Calculated properties

amorphous Ga-Zn oxide (Ga:Zn = 1:1), Ga atom (neighbours O at 1.81, 1.81, 1.86 and 1.92 Å; nearest metal Zn at 2.95 Å; 4.54 Å from the defect) at an O vacancy (charge +1; the missing O was bonded to 2 Ga and 1 Zn; nearest metals Ga at 1.7 Å, Ga at 1.9 Å, Zn at 2.6 Å, Zn at 2.8 Å and Ga at 3.3 Å) by r2SCAN (remark: not checked against measurements; a learned potential made the glass; it may ionize in a larger cell; this method's Ga and In couplings were 30 to 70% too small in two measured radicals; the isotropic part lacks core polarization; this form is never the stable one in HSE06) → A_iso(⁶⁹Ga) 95.0 MHz, principal ⁶⁹Ga hyperfine coupling constant of smallest magnitude 91.0 MHz, principal value of A(⁶⁹Ga) with the second-largest magnitude 92.0 MHz, gallium-69 principal hyperfine parameter A of largest magnitude 103 MHz
Al₂O₃ on SiO₂ (both amorphous), O atom (bonded to 1 H at 1.00 Å and 2 Al at 1.77 to 1.80 Å; bonded to the added H; 1.2 Å into the amorphous Al2O3 from the interface) at interstitial H (charge +1; 0.4 Å into the amorphous Al2O3 from the interface) in a stack by PBEsol ΔSCF on HSE06 geometries (remark: atoms' shifts narrowly missed their lab check; one small model of the interface) → O 1s core-level shift relative to the same atom in the defect-free structure 3.53 eV, initial-state O 1s binding energy shift relative to the same atom in the defect-free structure 3.05 eV, O 1s ΔBE, final-state part (with defect minus without, same atom) 0.48 eV
interstitial H in amorphous In-Ga-Zn-O with an In:Ga:Zn atomic ratio of 10:1:1 by HISS (remark: a learned potential made the glass; not checked against measurements; in r2SCAN it would probably ionise first at some sites) → σ of the lowest single-hop E_m over sites (H transfer from metal to metal, charge -1) 0.44 eV
amorphous Ga2O3, O atom (of those within 4 Å) whose 1s level changes most at an O vacancy holding one H (charge -1; with two electrons trapped on metals) by HSE06 ΔSCF on r2SCAN geometries (remark: not checked against measurements; a learned potential made the glass; some sites include a lasting rearrangement of the glass; most sites are probably less stable than at charge +1) → 1σ of the O 1s CLS (N = 12 sites) 0.59 eV
Ta(NH₂)(HI)I₂ adsorbed on the nitrogen-terminated (101̄1) face of epsilon-phase TaN by r2SCAN+rVV10//rev-vdW-DF2 (remark: the same calculation in rev-vdW-DF2 missed its lab check; some starts fell apart, so it may be short-lived) → E_f (vs. Ta(s), HI(g), NH₃(g), H₂(g)) -6.36 eV
the reaction CH3OH* → CH3O* + H* on Si-terminated C49-TiSi2(021) (axes a < c < b) by harmonic transition-state theory on RPBE//rev-vdW-DF2 → log10 of the forward rate coefficient in s⁻¹ at 200 °C 6.3, log10 of the forward rate coefficient in s⁻¹ at 300 °C 7.3, log10 of the forward rate coefficient in s⁻¹ at 400 °C 8.0, log10 k_b (s⁻¹ per site, unit coverages) at 300 °C -2.8, log10 of the fraction of gas-phase collisions with the surface that lead to reaction at 300 °C -8.5
amorphous Al₂O₃ with 7.2 OH groups/nm², C atom (in a molecule with no bond to the surface; bonded to H and 2 C; one of 5 alike) of intact adsorbed PhSH, coverage 0.90 per nm² by PBEsol ΔSCF on r2SCAN+rVV10 geometries (remark: not checked against measurements; one small patch, and a learned potential made the glass; the surface is metastable, as it has a lower form) → core-level C 1s binding-energy shift (relative to C bonded to H and 2 C in gaseous PhSH, 1.39 and 1.40 Å from its heavy neighbours) -0.26 eV
an isolated pair of neutral Cu and Zr atoms, lowest electronic state found, classical scattering by the repulsive part of the potential, by centre-of-mass energy by scalar-relativistic r2SCAN (remark: not checked against measurements) → diffusion cross-section Q⁽¹⁾ at E = 100 eV 3.83 Å², diffusion cross-section Q⁽¹⁾ at E = 300 eV 2.42 Å², diffusion cross-section Q⁽¹⁾ at E = 1000 eV 1.38 Å², diffusion cross-section Q⁽¹⁾ at E = 3000 eV 0.734 Å²
silicon dangling bond with back bonds to two silicon atoms and one oxygen atom near the interface of HfO₂/nitrided SiO₂ on (001) silicon, 0.4 Å into the Si from interface 4, the lower (001) face of Si against SiO2, total charge 0, reaction: Si• + H2 → Si-H + H by HISS (remark: one path at one site in one model; the released atom ends up bonded, not free; the same calculation in HSE06 missed its lab check) → formation energy of the initial state from the neutral dangling bond and gas-phase H₂ 0.00 eV, ΔE_rxn (separated reactants → separated products) 0.81 eV
(100)-oriented copper with a clean surface, etch step CH3Cl(g) → CH3 (on 2 Cu) + Cl (on 4 Cu) (CH3Cl breaking its C-Cl bond), 1.01 nm² cell by RPBE//r2SCAN+rVV10 (remark: not checked against measurements) → energy barrier from the adsorbed state 0.71 eV, TS energy relative to separated reactants 0.91 eV, barrier height for the reverse reaction 1.43 eV, overall energy barrier (largest energy rise from any state to any later state) 0.91 eV
amorphous In-Ga-Zn-O (In:Ga:Zn = 1:4:1), O atom (bonded to 1 In, 1 Ga and 2 Zn at 1.84 to 2.17 Å), defect-free, quenched sample 1 by HSE06 on r2SCAN geometries (remark: such values missed their lab check; a learned potential made the glass) → ¹⁷O quadrupolar coupling constant C_Q -3.38 MHz
reaction Ru(tmm)* → Ru(CH2C(CH)CH2)* + H* on Ru(10-15), tmm: trimethylenemethane by harmonic transition-state theory on rev-vdW-DF2 (remark: this method missed its lab check on barriers) → log10 of the forward rate coefficient in s⁻¹ at 200 °C 7.4, log10 of the forward rate coefficient in s⁻¹ at 300 °C 8.3, log10 of the forward rate coefficient in s⁻¹ at 400 °C 8.9, log10 k_b (s⁻¹ per site, unit coverages) at 300 °C 6.3
the gas-phase dissociative ionization e⁻ + MeC≡CMe → CH3CC⁺ (rearranged) + CH3 + 2 e⁻, parent molecule: 2-butyne by CCSD(T)//ωB97X-D3(BJ) → reaction threshold energy from thermochemistry at 0 K 13.99 eV
gaseous HfEtCl2, name: dichloro(ethyl)hafnium by ωB97M-V//ωB97X-D3(BJ) → cation relaxation energy (E_rearranged − E_neutral geometry) -0.82 eV, energy change of the anion on relaxation from the neutral geometry -0.04 eV
amorphous indium zinc oxide with an atomic In:Zn ratio of 1:1, O atom (neighbours Zn at 1.94 Å (which has 3 O), Zn at 2.03 Å (4 O), Zn at 2.04 Å (4 O), In at 2.10 Å (5 O); 1.7 Å from the defect) at an O vacancy (charge +2; the missing O was bonded to 1 In and 3 Zn; nearest metals Zn at 2.0 Å, Zn at 2.2 Å, Zn at 2.5 Å, In at 2.6 Å and Zn at 3.4 Å) by LAK on r2SCAN geometries (remark: such values missed their lab check; a learned potential made the glass) → ¹⁷O quadrupolar coupling constant C_Q -1.99 MHz, η (EFG) 0.80
the reaction PH2* → PH* + H* on Al-terminated RuAl(100) by rev-vdW-DF2 (remark: this method missed its lab check; the saddle has no imaginary mode on a rigid slab) → activation energy from the adsorbed reactant 0.49 eV
an As vacancy near the interface of Al2O3 on cation-terminated In0.5Ga0.5As(001), 1.9 Å into the In0.5Ga0.5As from interface 2, the lower cation-terminated (001) face of In0.5Ga0.5As against Al2O3, at a site bonded to 2 Ga + 2 In by HSE06 (remark: one site in one model; includes a wider rearrangement of the stack; this method missed its lab check) → effective correlation energy U_eff at charge state 0 -0.17 eV, effective correlation energy U_eff at charge state -1 1.03 eV
dissociative electron capture by gaseous WSCl₃ to give WCl₃ + S⁻ by PBE0-D3(BJ)//ωB97X-D3(BJ) (remark: not checked against measurements) → reaction threshold energy from thermochemistry at 0 K 2.83 eV
gaseous Ni(CO)3(NMe3), name: tricarbonyl(trimethylamine)nickel by ωB97X-D3(BJ) → centre-to-ligand Ni–C distance 1.807 angstrom, d(Ni–N) 2.137 angstrom, smallest ∠(C–Ni–C) 112 degrees, widest C–Ni–C angle 113 degrees, θ(C–Ni–N) 106 degrees
the gas-phase dissociation SbHF2 → SbHF + F by PBE0-D3(BJ)//ωB97X-D3(BJ) (remark: not checked against measurements) → bond dissociation energy D_0 4.50 eV
gas-phase dissociative ionization e⁻ + Rh(MeCp)(CO) → Rh(CO)⁺ + MeCp + 2 e⁻ by r2SCAN-D4//ωB97X-D3(BJ) (remark: not checked against measurements; a ground state's spin is unsure) → reaction threshold energy from thermochemistry at 0 K 10.98 eV
H_i near the pseudomorphic Si₀.₅Ge₀.₅/Si(001) interface, 7.4 Å into the Si0.5Ge0.5 from interface 1, bonded to 1 Ge + 1 Si at charge +1, bonded to 1 Si at charge -1, Fermi level at the VBM of Si0.5Ge0.5, against H2 molecules by HISS (remark: one site in one model; not checked against measurements) → formation energy of the defect with charge q = +1 1.20 eV, formation energy of the defect with charge q = 0 2.02 eV, formation energy of the defect with charge q = -1 2.11 eV
gaseous NHSiMe3, name: trimethylsilylaminyl radical by PBE0-D3(BJ)//ωB97X-D3(BJ) (remark: this method's mean absolute error is over its lab check's limit) → AEA 1.64 eV
Ni(CH2CHCH2)Cp adsorbed on Ni/Si-terminated NiSi(111) precovered with 2.6 Si per nm², 1.16 nm² cell by RPBE//rev-vdW-DF2 (remark: the same calculation in rev-vdW-DF2 missed its lab check on clean surfaces) → formation energy (against Ni(CH2CHCH2)Cp(g)) -0.44 eV, change in adsorption energy relative to the clean surface (positive = weaker binding) 0.13 eV
surface reaction Hf(HBr)(NH)_ads → Hf(NH)_ads + HBr_ads at the Hf/N-terminated (100) surface of HfN by harmonic transition-state theory on r2SCAN+rVV10//rev-vdW-DF2 (remark: the same calculation in rev-vdW-DF2 missed its lab check on barriers; the program warned about an electronic state; a pose with a barely broken bond is lower; a lower path, on which other bonds change too, may exist; a reactant or product has no intact minimum) → log10 of the forward rate coefficient in s⁻¹ at 200 °C 5.6, log10 of the forward rate coefficient in s⁻¹ at 300 °C 6.8, log10 of the forward rate coefficient in s⁻¹ at 400 °C 7.6
gas-phase ion-pair formation e⁻ + Hf(NH2)(NMe2)3 → Hf(NMe2)3⁺ + NH2⁻ + e⁻ by B2GP-PLYP-D3(BJ)//ωB97X-D3(BJ) (remark: not checked against measurements) → reaction threshold energy from thermochemistry at 0 K 9.15 eV
4H-silicon carbide (space group No. 186), iron-for-silicon substitution, 4H polytype, charge +1, spin 3/2, on the hexagonal site of Si, about C3v symmetry, nucleus: Si with 4 C at 1.87 to 1.89 Å, 3.13 Å from the atom with the most spin, mean of 3 alike by DD-PBE0 on HSE06 geometries (remark: the ground state is unsure; the isotropic part lacks core polarization) → isotropic hyperfine constant a(²⁹Si) -11.5 MHz, axial spin-dipolar term b of the ²⁹Si A-tensor (A∥ = a_iso + 2b) -1.30 MHz
gaseous Rh(acac)(C4H6), name: (acetylacetonato)(butadiene)rhodium by ωB97X-D3(BJ) → ZPE 5.538 eV
α-cristobalite SiO2(101) with 4.9 NH2 per nm², band of the antisymmetric N-H stretch of weakly hydrogen-bonded NH2 bonded to Si (7 modes per cell) at the reacting site before the step N-H* + HfCl4 → N-HfCl3* + HCl, 1.6 nm² cell by r2SCAN+rVV10 (remark: such values missed their lab check in r2SCAN+rVV10; one of several forms of this termination) → ω_harm (intensity-weighted mean) 3591 cm-1, harmonic band position after H → D exchange 2641 cm-1
wurtzite beryllium oxide (space group No. 186), nitrogen-for-oxygen substitution, neutral, 1 unpaired electron, 1e20 defects/cm³ by HSE06 (partly with r2SCAN force constants) + T-matrix and Boltzmann transport (remark: the same calculation in r2SCAN missed its lab check; leaves out scattering by the defect's spin or reorientation) → ⟨τ_ph-def⁻¹⟩ at 3 THz (mass difference only) 0.0022 ns⁻¹, ⟨τ_ph-def⁻¹⟩ at 4 THz (mass difference only) 0.0071 ns⁻¹, ⟨τ_ph-def⁻¹⟩ at 6 THz (mass difference only) 0.038 ns⁻¹, ⟨τ_ph-def⁻¹⟩ at 8 THz (mass difference only) 0.13 ns⁻¹, ⟨τ_ph-def⁻¹⟩ at 12 THz (mass difference only) 1.2 ns⁻¹, ⟨τ_ph-def⁻¹⟩ at 16 THz (mass difference only) 1.8 ns⁻¹
substitutional rhenium on the zirconium sublattice of an unsupported β-ZrNCl monolayer by HSE06 (remark: depends on the cell's size; such values missed their lab check) → double acceptor level (2−/−) above E_v 3.44 eV, double acceptor level (2−/−) below E_c -0.55 eV, absolute (-1/-2) transition level (vacuum level = 0) -3.99 eV
uncovered (111) face of aluminum, surface Al atom (bonded to 3 Al, and to 2 F of the adsorbate; 1.3 Å above the adsorbate-free surface's top heavy atom) beside the adsorbed product of the step MoF6 → MoF5* + F*, coverage 0.91 per nm² by PBEsol ΔSCF on r2SCAN+rVV10 geometries (remark: its lab check passed, but had no case like this; the product may have lower forms) → Al 2p3/2 binding energy (referenced to the Fermi level, calibrated to one measured line) 73.85 eV, Al 2p3/2 binding energy shift relative to the substrate peak 1.20 eV